Relaxed structures from a DFT study of HfCp2Me2 adsorbed on amorphous Si2N2O with 1.7 NH2, 3.4 OH and 3.4 NH per nm²

They can include metastable forms and reference structures, such as a clean host or a free molecule. Learned potentials proposed many of the starting structures, and made any amorphous part.

A slab (C12H40HfN38O18Si35), relaxed in r2SCAN+rVV10 with the first 43 atoms held:
144
Lattice="10.922 0 0 0.0679 10.7905 0 0 0 33" pbc="T T F"
H 0.708 9.594 5
H 10.115 7.177 5.79
N 0.896 10.101 5.853
H 7.609 5.787 5.981
H 4.85 7.588 6.139
H 3.106 3.447 6.18
H 0.412 4.178 6.151
H 6.426 8.573 6.28
H 3.903 5.499 6.486
H 7.761 3.693 6.649
O 9.733 1.228 6.785
H 4.053 0.94 6.923
N 7.094 8.241 6.956
Si 10.594 10.637 6.956
N 2.712 3.195 7.079
Si 4.576 6.609 7.206
Si 7.427 6.565 7.23
Si 10.137 7.73 7.165
N 9.49 9.339 7.226
N 7.232 0.273 7.261
Si 1.631 9.395 7.302
H 3.095 9.39 7.338
N 7.762 3.068 7.436
Si 1.142 3.917 7.402
H 6.286 0.528 7.525
Si 8.35 1.5 7.583
N 0.922 7.84 7.628
Si 3.59 1.934 7.909
Si 7.85 9.495 7.861
N 6.018 6.035 8.082
N 8.939 6.819 8.06
N 0.775 10.541 8.269
N 3.588 7.161 8.469
O 0.424 2.97 8.571
N 1.164 5.246 8.554
Si 1.85 6.815 8.665
O 4.874 2.335 8.835
O 2.588 1.441 9.069
Si 8.107 3.356 9.133
N 8.503 1.684 9.304
N 9.365 4.446 9.44
Si 9.002 6.091 9.548
Si 0.161 4.258 9.594
Si 1.456 0.441 9.608
N 7.653 9.659 9.616
Si 6.16 5.465 9.727
N 6.686 3.828 9.954
Si 3.834 7.181 10.188
Si 7.766 0.538 10.258
Si 5.568 2.564 10.289
O 10.333 6.605 10.298
N 2.102 7.257 10.348
O 2.445 10.036 10.274
N 7.522 6.307 10.382
O 4.796 5.896 10.498
N 0.426 1.042 10.881
N 6.266 1.11 10.972
O 4.387 8.383 11.137
Si 1.802 8.78 11.069
N 0.13 9.106 11.075
O 4.596 3.366 11.292
N 0.418 4.022 11.323
Si 7.955 9.215 11.332
N 8.799 10.731 11.541
Si 10.415 7.641 11.557
Si 10.467 10.615 11.682
Si 0.827 2.417 11.864
Si 7.99 6.406 12.024
N 8.814 7.91 11.976
N 2.448 2.225 12.317
N 6.635 9.349 12.437
Si 5.925 0.197 12.469
Si 3.674 3.373 12.59
Si 10.74 5.073 12.709
N 0.357 6.745 12.711
N 2.307 8.683 12.721
Si 3.985 8.985 12.656
N 8.976 5.154 12.764
N 4.309 10.693 12.773
O 3.162 4.82 13.086
O 10.887 2.151 13.255
N 6.842 6.438 13.262
O 10.745 10.47 13.307
Si 3.242 1.142 13.426
O 6.601 1.048 13.7
Si 6.446 8.088 13.701
Si 1.374 7.675 13.778
N 4.362 2.44 13.879
N 4.774 8.2 13.936
O 6.755 3.771 14.006
Si 7.715 5.086 14.002
Si 0.328 0.888 14.232
N 0.596 4.574 14.159
Si 6 2.38 14.425
H 4.257 7.429 14.354
N 2.007 0.736 14.539
H 0.335 3.673 14.529
Si 2.241 5.006 14.451
H 10.808 9.108 14.548
N 2.354 6.672 14.77
O 0.514 8.474 14.921
O 7.355 8.458 15.012
H 2.249 0.185 15.355
H 3.366 3.381 15.42
H 7.809 7.687 15.388
N 8.349 5.442 15.542
H 9.356 5.501 15.622
H 9.536 0.896 15.657
O 10.496 0.963 15.663
O 2.816 4.134 15.696
H 2.275 6.917 15.751
H 3.315 9.12 15.781
N 6.232 2.18 16.099
H 7.94 5.047 16.375
H 4.742 6.421 16.44
H 5.938 1.307 16.519
H 5.858 9.347 16.526
H 6.007 2.947 16.716
C 3.651 9.581 16.698
C 5.008 9.697 17.094
H 6.146 7.059 17.298
C 5.14 6.647 17.437
H 1.008 7.633 17.453
H 2.501 5.379 17.639
H 1.764 10.215 17.697
C 2.843 10.15 17.71
H 5.23 5.689 17.965
C 1.547 7.282 18.324
C 2.315 6.098 18.424
C 5.03 10.308 18.366
Hf 3.89 8.063 18.662
C 3.693 10.581 18.751
H 5.908 10.512 18.959
C 1.584 7.933 19.587
H 3.311 0.245 19.679
C 2.833 6.028 19.736
H 1.088 8.857 19.838
H 3.495 5.262 20.112
H 6.277 8.35 20.098
C 5.259 8.119 20.433
C 2.374 7.152 20.457
H 5.294 7.155 20.951
H 4.996 8.875 21.181
H 2.61 7.388 21.483

A slab (C12H40HfN38O18Si35), relaxed in r2SCAN+rVV10 with the first 43 atoms held:
144
Lattice="10.922 0 0 0.0679 10.7905 0 0 0 33" pbc="T T F"
H 0.708 9.594 5
H 10.115 7.177 5.79
N 0.896 10.101 5.853
H 7.609 5.787 5.981
H 4.85 7.588 6.139
H 3.106 3.447 6.18
H 0.412 4.178 6.151
H 6.426 8.573 6.28
H 3.903 5.499 6.486
H 7.761 3.693 6.649
O 9.733 1.228 6.785
H 4.053 0.94 6.923
N 7.094 8.241 6.956
Si 10.594 10.637 6.956
N 2.712 3.195 7.079
Si 4.576 6.609 7.206
Si 7.427 6.565 7.23
Si 10.137 7.73 7.165
N 9.49 9.339 7.226
N 7.232 0.273 7.261
Si 1.631 9.395 7.302
H 3.095 9.39 7.338
N 7.762 3.068 7.436
Si 1.142 3.917 7.402
H 6.286 0.528 7.525
Si 8.35 1.5 7.583
N 0.922 7.84 7.628
Si 3.59 1.934 7.909
Si 7.85 9.495 7.861
N 6.018 6.035 8.082
N 8.939 6.819 8.06
N 0.775 10.541 8.269
N 3.588 7.161 8.469
O 0.424 2.97 8.571
N 1.164 5.246 8.554
Si 1.85 6.815 8.665
O 4.874 2.335 8.835
O 2.588 1.441 9.069
Si 8.107 3.356 9.133
N 8.503 1.684 9.304
N 9.365 4.446 9.44
Si 9.002 6.091 9.548
Si 0.161 4.258 9.594
Si 1.456 0.442 9.608
N 7.653 9.659 9.616
Si 6.16 5.465 9.727
N 6.686 3.828 9.954
Si 3.833 7.181 10.188
Si 7.766 0.538 10.259
Si 5.568 2.564 10.289
O 10.333 6.605 10.298
N 2.102 7.257 10.348
O 2.445 10.037 10.274
N 7.522 6.307 10.382
O 4.797 5.896 10.499
N 0.425 1.042 10.88
N 6.266 1.11 10.972
O 4.387 8.384 11.135
Si 1.801 8.78 11.068
N 0.129 9.106 11.074
O 4.595 3.367 11.291
N 0.417 4.022 11.323
Si 7.955 9.215 11.332
N 8.799 10.731 11.542
Si 10.415 7.641 11.557
Si 10.466 10.614 11.681
Si 0.826 2.416 11.864
Si 7.99 6.407 12.025
N 8.814 7.911 11.976
N 2.447 2.225 12.315
N 6.635 9.35 12.438
Si 5.925 0.197 12.47
Si 3.672 3.373 12.588
Si 10.739 5.073 12.709
N 0.356 6.745 12.711
N 2.307 8.683 12.72
Si 3.984 8.985 12.655
N 8.976 5.154 12.763
N 4.309 10.693 12.773
O 3.159 4.819 13.085
O 10.886 2.15 13.255
N 6.844 6.441 13.265
O 10.746 10.47 13.306
Si 3.241 1.142 13.425
O 6.6 1.05 13.701
Si 6.445 8.09 13.703
Si 1.373 7.675 13.778
N 4.361 2.441 13.878
N 4.773 8.198 13.933
O 6.754 3.773 14.007
Si 7.715 5.087 14.003
Si 0.328 0.888 14.232
N 0.594 4.574 14.159
H 4.258 7.424 14.349
Si 5.998 2.382 14.425
N 2.007 0.736 14.538
H 0.333 3.672 14.528
Si 2.239 5.005 14.45
H 10.807 9.108 14.547
N 2.352 6.67 14.77
O 0.513 8.474 14.921
O 7.349 8.464 15.017
H 2.248 0.183 15.353
H 3.363 3.378 15.416
H 7.806 7.697 15.393
N 8.351 5.439 15.543
H 9.358 5.502 15.622
H 9.534 0.894 15.654
O 10.494 0.961 15.662
O 2.814 4.131 15.694
H 2.271 6.915 15.751
H 3.326 9.085 15.751
N 6.227 2.183 16.099
H 7.945 5.041 16.376
H 4.687 6.388 16.426
H 5.923 1.314 16.519
H 5.834 9.4 16.564
H 6.002 2.953 16.713
C 3.618 9.554 16.677
C 4.958 9.721 17.11
H 6.099 7.085 17.222
C 5.112 6.648 17.403
H 0.971 7.551 17.491
H 1.682 10.111 17.624
H 2.507 5.33 17.662
C 2.761 10.088 17.667
H 5.246 5.706 17.949
C 2.323 6.048 18.447
C 1.531 7.216 18.355
C 4.922 10.331 18.382
Hf 3.863 8.045 18.651
C 3.566 10.549 18.731
H 5.775 10.568 18.999
C 1.577 7.874 19.613
H 3.143 0.201 19.651
C 2.865 5.994 19.75
H 1.067 8.791 19.868
H 6.277 8.371 20.03
H 3.546 5.243 20.119
C 5.272 8.121 20.391
C 2.397 7.113 20.474
H 5.336 7.157 20.904
H 5.015 8.871 21.148
H 2.648 7.359 21.493
